{"compound": "hydroxylated wurtzite ZnO(0001), with 5.6 bridging OH per nm²", "system": "surface Zn atom (bonded to 4 O; 1.2 Å below the adsorbate-free surface's top heavy atom) beside intact adsorbed trisilylamine, coverage 0.92 per nm²", "method": "r2SCAN ΔSCF on r2SCAN+rVV10 geometries", "remark": "its lab check passed, but had no case like this; the slab has an unscreened polarization field; the slab's own field lowers the top's lines by roughly 0.2 eV against the substrate's; at best metastable, as a reacted form is lower; a bond of the surface opens", "Zn 2p3/2 binding energy shift relative to the substrate peak [eV]": 0.55, "initial-state component of the Zn 2p3/2 binding energy shift with respect to the substrate line [eV]": 0.44}
{"compound": "bare zinc-blende ZnS(110)", "system": "surface Zn atom (bonded to 3 S, and to O of the adsorbate; 2.0 Å below the adsorbate-free surface's top heavy atom) beside reacted O3 (split into 3 × O (on S and Zn)), coverage 0.82 per nm²", "method": "HSE06 ΔSCF on r2SCAN+rVV10 geometries", "remark": "its lab check passed, but had no case like this; other products may be lower", "Zn 2p3/2 binding energy shift relative to the substrate peak [eV]": 0.11}